Computed values

| formula | case | theory | remark | Fermi level, counted upwards from the conduction band minimum, at which the ion takes two electrons and parts into a neutral O vacancy and a distant ion (charge +1) [eV] |
|---|---|---|---|---|
| chlorine-on-oxygen substitutional defect in InGaZnO4 (amorphous) | oxygen site, original nearest neighbors: Ga 1.92 Å, Zn 1.94 Å, Zn 1.99 Å, Zn 2.06 Å | r2SCAN | a learned potential made the glass; not checked against measurements; one site in one model | 1.18 |
| O-site F dopant in amorphous InGaZnO (In/Ga/Zn = 2/1/3) | at the oxygen site bound to zinc at 1.98 and 2.02 Å and to indium at 2.07 and 2.23 Å prior to defect formation | HISS | a learned potential made the glass; not checked against measurements; one site in one model | 0.03 |
| F on O's site in amorphous In-Ga-Zn oxide (In:Ga:Zn = 3:2:1) | at an O site originally bonded to Ga at 1.89 Å, Zn at 1.94 Å, In at 2.18 Å, In at 2.49 Å | HISS | a learned potential made the glass; not checked against measurements; one site in one model | 0.57 |
| F_O in amorphous In-Ga oxide (In:Ga = 1:1) | O site with d(O–Ga) = 1.83 Å and d(O–In) = 2.09, 2.10 Å in the defect-free cell | r2SCAN | a learned potential made the glass; not checked against measurements; one site in one model; includes a lasting rearrangement of the glass | 1.08 |
| Cl_O in amorphous Ga-Zn oxide (Ga:Zn = 1:5) | on a fourfold-coordinated O site with Zn neighbors at 1.90, 1.95, 1.99 and 2.06 Å in the defect-free host | DD-PBE0 | a learned potential made the glass; not checked against measurements; one site in one model | -0.09 |
| O-site F dopant in amorphous InGaZnO (In/Ga/Zn = 1/1/2) | mean across sites | HSE06 (relaxed in HSE06) | a learned potential made the glass; not checked against measurements | 0.27 |
| O-site Cl dopant in amorphous InGaZnO (In/Ga/Zn = 2/3/1) | on a threefold-coordinated O site with Ga (1.84, 1.85 Å) and In (2.16 Å) neighbors in the pristine host | HSE06 | a learned potential made the glass; not checked against measurements; one site in one model | -0.04 |
| Cl_O in amorphous Ga-Zn oxide (Ga:Zn = 1:1) | O site with d(O–Ga) = 1.79 Å and d(O–Zn) = 1.90, 1.95 Å in the defect-free cell | HSE06 (relaxed in HSE06) | a learned potential made the glass; not checked against measurements; one site in one model | -0.39 |
| O-site F dopant in amorphous InGaZnO (In/Ga/Zn = 5/1/6) | O site, original bond lengths In–O 2.03 Å, Zn–O 2.05 Å, In–O 2.09 Å, Zn–O 2.44 Å | DD-PBE0 | a learned potential made the glass; not checked against measurements; one site in one model | 0.04 |
| F_O in amorphous In-Ga oxide (In:Ga = 3:1) | oxygen site, original nearest neighbors: Ga 1.91 Å, In 2.20 Å, In 2.21 Å, In 2.33 Å | r2SCAN | a learned potential made the glass; not checked against measurements; one site in one model; includes a lasting rearrangement of the glass | 1.10 |
| fluorine-on-oxygen substitutional defect in Ga2O3 (amorphous) | on a threefold-coordinated O site with Ga neighbors at 1.82, 1.84 and 1.89 Å in the pristine host | HSE06 (relaxed in HSE06) | a learned potential made the glass; not checked against measurements; one site in one model | -0.18 |
| O-site F dopant in amorphous InGaZnO (In/Ga/Zn = 1/3/2) | on a threefold-coordinated O site with Ga (1.86, 1.89 Å) and In (2.19 Å) neighbors in the pristine host | HISS | a learned potential made the glass; not checked against measurements; one site in one model | 0.00 |
| O-site F dopant in amorphous InGaZnO (In/Ga/Zn = 1/1/4) | on a fourfold-coordinated O site with Zn neighbors at 1.99, 2.03, 2.04 and 2.09 Å in the defect-free host | r2SCAN | a learned potential made the glass; not checked against measurements; one site in one model | 0.97 |
| F on O's site in amorphous In-Ga-Zn oxide (In:Ga:Zn = 10:1:1) | at an O site originally bonded to Ga at 1.86 Å, Ga at 1.87 Å, Zn at 1.97 Å | HSE06 (relaxed in HSE06) | a learned potential made the glass; not checked against measurements; one site in one model; includes a lasting rearrangement of the glass | 1.31 |